DFT results

Task: estimate the PBEsol result for B1 Co1 Ni1 (Ima2) (+0.8% biaxial strain in the (001) plane).
Answer: density of states within about 0.2 eV of the Fermi level 1.019 states/eV per atom, spin polarisation near the Fermi level -28.11 %, largest spin moment on one atom 0.287 μB, energy relative to the unstrained cell 1.461 meV/atom and mean in-plane stress, positive in tension 3.410 GPa